Computed values

Task: estimate the RPBE result for diffusion of the pair of substitutional W and a vacancy on Si sites in bulk C11b MoSi2 (remark: not checked against measurements).
Answer: migration barrier 1.04 eV